DFT results

r2SCAN+rVV10 gives a free-standing ZrO<sub>2</sub> slab (parent phase: polar orthorhombic Pca21, orientation: (011), cation layers: 8) (spontaneous polarization along c, positive termination takes up 2 OH⁻ and negative termination 2 H⁺, both per 38 Å²) (remark: not checked against measurements; includes the effect of the field from its faces' net charge; rough, as the bare film leaves this phase) an energy of reaction of the pristine film with H<sub>2</sub>O, per charge pair formed on its faces (negative if exothermic) of -1.077 eV.
ωB97M-V//ωB97X-D3(BJ) gives gaseous SiH(py) (name: hydrido(pyridine)silicon) (remark: not checked against measurements) an adiabatic ionisation potential (AIP) of 5.81 eV.
r2SCAN + Boltzmann transport with a constant relaxation time gives AlCV<sub>2</sub> MAX phase (at the r2SCAN equilibrium geometry) (remark: this method missed its lab check on Hall coefficients for a constant mean free path; a component's sign depends on the scattering that is assumed; so anisotropic that a polycrystal's value can lie far from the mean) an ordinary low-field Hall coefficient R<sub>H</sub> for B ∥ a at 295 K (negative for electrons) of -2.41 ×10⁻¹⁰ m³/C, a weak-field ordinary Hall constant at 295 K for a c-axis field (positive if hole-like) of 0.173 ×10⁻¹⁰ m³/C and an orientation-averaged normal Hall coefficient at 295 K (low field, negative for n-type conduction) of -1.55 ×10⁻¹⁰ m³/C.
r²SCAN gives a substitutional fluorine impurity (F_O) in amorphous In-Ga-Zn-O of composition In:Ga:Zn = 10:1:1 (O site originally coordinated by Zn (2.03 Å) and three In (2.13, 2.16, 2.37 Å), E<sub>F</sub> at the CBM, referenced to ½F<sub>2</sub> and ½O<sub>2</sub>) (remark: a learned potential made the glass; not checked against measurements; one site in one model) a formation energy of the defect in the +1 charge state of -1.47 eV.
r2SCAN+rVV10 gives wurtzite Al<sub>0.67</sub>Sc<sub>0.33</sub>N with 8.33% Y on the cation sublattice ((0001) layer biaxially strained by +3%, one Al<sub>28</sub>Sc<sub>16</sub>Y<sub>4</sub>N<sub>48</sub> quasirandom cell, no configurational averaging) (remark: not checked against measurements) a longitudinal bulk acoustic wave velocity along the c axis, open circuit of 7.95 km/s.
r2SCAN with HSE06 band edges predicts that substitutional Re (Re<sub>Si</sub>) in diamond cubic Si has a maximum stable charge state, q<sub>max</sub> of 1 e and a lowest thermodynamically stable charge state of -1 e.
HSE06 on r2SCAN geometries gives an In atom (neighbours O at 2.14, 2.16, 2.19, 2.30, 2.37 and 2.40 Å; nearest metal Zn at 3.27 Å; 4.62 Å from the defect) at an O vacancy (charge +1; the missing O was bonded to 2 In and 1 Zn; nearest metals In at 1.9 Å, In at 2.0 Å, Zn at 2.1 Å, Zn at 3.4 Å and Zn at 3.4 Å) in a-In-Zn-O (cation ratio In:Zn = 1:1) (remark: not checked against measurements; a learned potential made the glass; it may ionize in a larger cell; this method's Ga and In couplings were 30 to 70% too small in two measured radicals; the isotropic part lacks core polarization; this form is never the stable one in HSE06) an isotropic hyperfine parameter a for In-115 of 78.9 MHz, a ¹¹⁵In hyperfine coupling tensor principal component (smallest in magnitude) of 78.0 MHz, a ¹¹⁵In HFCC (intermediate-magnitude principal component) of 78.1 MHz and a principal ¹¹⁵In hyperfine coupling constant of greatest magnitude of 80.6 MHz.
r2SCAN+rVV10 gives a 5-atom Rh cluster on Ir(111) (lowest form found, unreacted with the surface) (remark: this method missed its lab check; a larger cell may hold a lower, longer shape; its magnetic state differs between methods) a detachment energy of one atom to an isolated adatom of 0.96 eV.